1. AgMo₆Rh [Pm-3, cubic]: GGA-PBEsol (remark: without LO-TO splitting) top optical phonon 253 cm⁻¹
2. MgHgZn2S4 [P-4m2]: HISS (remark: without LO-TO splitting) top optical phonon 394 cm⁻¹